* Ga3AlN4 [P-43m], -0.5% uniaxial strain along [111]: PBE (remark: without LO-TO splitting) highest phonon wavenumber at q = 0 (without LO–TO splitting) 680 cm⁻¹
* ordered Ge₀.₅Si₁.₅C₃ [Cm, No. 8]: PBE density of electronic states g(E) within roughly 0.2 eV on either side of the Fermi level 0.172 states/eV per atom